DFT results

With MACE-MPA-0 (machine-learned potential), we obtain for CdAu2Al (space group P4/mmm, #123) (remark: doubtful: it relaxed to a cell whose proportions differ from the given one's by over 8%) an elastic constant C44 of 29.59 GPa, an isotropic Poisson ratio (VRH) of 0.449, a speed of sound (longitudinal, polycrystalline) of 3.069 km/s, a transverse acoustic velocity vT in polycrystalline form of 0.936 km/s and a θD from elastic constants of 121.0 K.
With MACE-MPA-0 (machine-learned potential), we obtain for Zr3Hf2NbN6 (space group P3m1, #156) an elastic constant C44 of 150.8 GPa, an isotropic Poisson ratio (VRH) of 0.302, a speed of sound (longitudinal, polycrystalline) of 6.740 km/s, a transverse acoustic velocity vT in polycrystalline form of 3.588 km/s and a θD from elastic constants of 523.7 K.
With PET-OMAD-S (machine-learned potential), we obtain for AlPO4 (space group I-4, #82) an elastic constant C44 of 19.02 GPa, an isotropic Poisson ratio (VRH) of 0.080, a speed of sound (longitudinal, polycrystalline) of 4.773 km/s, a transverse acoustic velocity vT in polycrystalline form of 3.225 km/s and a θD from elastic constants of 417.7 K. In the lab, AlPO4 (α-quartz type, P3121) shows a Poisson's ratio of 0.09 (298 K, Hill average from single-crystal constants, ultrasonic pulse), a longitudinal speed of sound of 5.29 km/s (298 K, Hill average from single-crystal constants, ultrasonic pulse), a transverse speed of sound of 3.55 km/s (298 K, Hill average from single-crystal constants, ultrasonic pulse) and a Debye temperature of 492.5 K (298 K, from elastic constants, ultrasonic pulse).
Calculations on ordered Hf2In0.5Al0.5 (space group P-6m2, #187) with PET-OMat-S (machine-learned potential) yield an elastic constant C44 of 49.81 GPa, an isotropic Poisson ratio (VRH) of 0.289, a speed of sound (longitudinal, polycrystalline) of 3.930 km/s, a transverse acoustic velocity vT in polycrystalline form of 2.140 km/s and a θD from elastic constants of 258.1 K.
With PET-MAD-S 1.6 (machine-learned potential), we obtain for Ti2Ru3AgAl2 (space group I-4m2) an elastic constant C44 of 87.78 GPa, an isotropic Poisson ratio (VRH) of 0.294, a speed of sound (longitudinal, polycrystalline) of 5.996 km/s, a transverse acoustic velocity vT in polycrystalline form of 3.238 km/s and a θD from elastic constants of 442.6 K.
Calculations on TiTe4 (space group P4/mcc) with PET-OMAD-S (machine-learned potential) yield an elastic constant C44 of 14.06 GPa, an isotropic Poisson ratio (VRH) of 0.220, a speed of sound (longitudinal, polycrystalline) of 3.211 km/s, a transverse acoustic velocity vT in polycrystalline form of 1.924 km/s and a θD from elastic constants of 207.6 K.
Calculations on Sc3Ag2 (space group P-3m1, #164) with PET-OMat-S (machine-learned potential) yield an elastic constant C44 of 23.47 GPa, an isotropic Poisson ratio (VRH) of 0.340, a speed of sound (longitudinal, polycrystalline) of 4.371 km/s, a transverse acoustic velocity vT in polycrystalline form of 2.152 km/s and a θD from elastic constants of 253.3 K.
Calculations on TiTaWRu (space group P4mm, #99) with MACE-MPA-0 (machine-learned potential) yield an elastic constant C44 of 87.82 GPa, an isotropic Poisson ratio (VRH) of 0.305, a speed of sound (longitudinal, polycrystalline) of 5.275 km/s, a transverse acoustic velocity vT in polycrystalline form of 2.793 km/s and a θD from elastic constants of 369.1 K.
Calculations on Rh4SiP (space group R-3m) with PET-OMat-S (machine-learned potential) yield an elastic constant C44 of 121.0 GPa, an isotropic Poisson ratio (VRH) of 0.357, a speed of sound (longitudinal, polycrystalline) of 5.870 km/s, a transverse acoustic velocity vT in polycrystalline form of 2.767 km/s and a θD from elastic constants of 380.5 K.
Calculations on Mg2HgSSe2 (space group P3m1, #156) with SevenNet-0 (machine-learned potential) yield an elastic constant C44 of 9.14 GPa, an isotropic Poisson ratio (VRH) of 0.371, a speed of sound (longitudinal, polycrystalline) of 3.657 km/s, a transverse acoustic velocity vT in polycrystalline form of 1.658 km/s and a θD from elastic constants of 185.6 K.
Calculations on LaY5Al4 (space group P4/mmm, #123) with PET-OMat-S (machine-learned potential) yield an elastic constant C44 of 48.28 GPa, an isotropic Poisson ratio (VRH) of 0.262, a speed of sound (longitudinal, polycrystalline) of 4.394 km/s, a transverse acoustic velocity vT in polycrystalline form of 2.495 km/s and a θD from elastic constants of 279.4 K.
With SevenNet-l3i5 (machine-learned potential), we obtain for CrPt4 (space group I4/m) (remark: not the ground state) an elastic constant C44 of 84.14 GPa, an isotropic Poisson ratio (VRH) of 0.365, a speed of sound (longitudinal, polycrystalline) of 3.983 km/s, a transverse acoustic velocity vT in polycrystalline form of 1.835 km/s and a θD from elastic constants of 249.0 K.
Calculations on Sc2HfAlN (space group P4/mmm) with MACE-MPA-0 (machine-learned potential) yield an elastic constant C44 of 89.76 GPa, an isotropic Poisson ratio (VRH) of 0.225, a speed of sound (longitudinal, polycrystalline) of 6.188 km/s, a transverse acoustic velocity vT in polycrystalline form of 3.685 km/s and a θD from elastic constants of 473.1 K.
Calculations on AuInTe2 (space group I-42d, #122) with DFT-PBEsol yield an elastic constant C44 of 22.61 GPa, an isotropic Poisson ratio (VRH) of 0.357, a speed of sound (longitudinal, polycrystalline) of 3.150 km/s, a transverse acoustic velocity vT in polycrystalline form of 1.486 km/s and a θD from elastic constants of 155.8 K.
With MACE-MPA-0 (machine-learned potential), we obtain for EuVNiAs2 (space group I-4m2, #119) (remark: doubtful: it relaxed to a cell whose proportions differ from the given one's by over 8%) an elastic constant C44 of 18.30 GPa, an isotropic Poisson ratio (VRH) of 0.352, a speed of sound (longitudinal, polycrystalline) of 3.599 km/s, a transverse acoustic velocity vT in polycrystalline form of 1.720 km/s and a θD from elastic constants of 216.2 K.
Calculations on Cu2SbTe (space group P-6m2, #187) with MACE-MPA-0 (machine-learned potential) yield an elastic constant C44 of 15.02 GPa, an isotropic Poisson ratio (VRH) of 0.397, a speed of sound (longitudinal, polycrystalline) of 3.389 km/s, a transverse acoustic velocity vT in polycrystalline form of 1.399 km/s and a θD from elastic constants of 172.0 K.
Calculations on CaPbTe2 (space group R-3m, #166) with PET-OMAD-S (machine-learned potential) yield an elastic constant C44 of 33.18 GPa, an isotropic Poisson ratio (VRH) of 0.246, a speed of sound (longitudinal, polycrystalline) of 3.152 km/s, a transverse acoustic velocity vT in polycrystalline form of 1.829 km/s and a θD from elastic constants of 189.0 K.
With SevenNet-0+D3(BJ) (machine-learned potential), we obtain for SrLa2O2F4 (space group I4/mmm, #139) (remark: doubtful: the cell is unstable against strain in DFT) an elastic constant C44 of 40.27 GPa, an isotropic Poisson ratio (VRH) of 0.327, a speed of sound (longitudinal, polycrystalline) of 4.963 km/s, a transverse acoustic velocity vT in polycrystalline form of 2.516 km/s and a θD from elastic constants of 341.2 K.
With DFT-PBEsol, we obtain for MgHg3SeTe3 (space group R3m) an elastic constant C44 of 11.65 GPa, an isotropic Poisson ratio (VRH) of 0.352, a speed of sound (longitudinal, polycrystalline) of 2.934 km/s, a transverse acoustic velocity vT in polycrystalline form of 1.401 km/s and a θD from elastic constants of 147.1 K.
Calculations on AlPS4 (space group I-4, #82) with MACE-MPA-0 (machine-learned potential) yield an elastic constant C44 of 22.25 GPa, an isotropic Poisson ratio (VRH) of 0.231, a speed of sound (longitudinal, polycrystalline) of 4.549 km/s, a transverse acoustic velocity vT in polycrystalline form of 2.691 km/s and a θD from elastic constants of 310.3 K.
With MACE-MPA-0 (machine-learned potential), we obtain for ZrIrRhIn (space group I-4m2, #119) an elastic constant C44 of 102.4 GPa, an isotropic Poisson ratio (VRH) of 0.325, a speed of sound (longitudinal, polycrystalline) of 4.867 km/s, a transverse acoustic velocity vT in polycrystalline form of 2.479 km/s and a θD from elastic constants of 319.8 K.
With rVV10, we obtain for SnGeBi2S5 (space group R3m, #160) an elastic constant C44 of 11.62 GPa and an isotropic Poisson ratio (VRH) of 0.321.
Calculations on Zr4CdGa (space group I422) with MACE-MPA-0 (machine-learned potential) yield an elastic constant C44 of 45.55 GPa, an isotropic Poisson ratio (VRH) of 0.360, a speed of sound (longitudinal, polycrystalline) of 4.251 km/s, a transverse acoustic velocity vT in polycrystalline form of 1.988 km/s and a θD from elastic constants of 238.4 K.
With PET-OMat-S+D3(BJ) (machine-learned potential), we obtain for CsNaCd2As2 (space group P-3m1) (remark: doubtful: it relaxed to a cell whose proportions differ from the given one's by over 8%) an elastic constant C44 of 16.88 GPa, an isotropic Poisson ratio (VRH) of 0.263, a speed of sound (longitudinal, polycrystalline) of 3.146 km/s, a transverse acoustic velocity vT in polycrystalline form of 1.784 km/s and a θD from elastic constants of 195.8 K.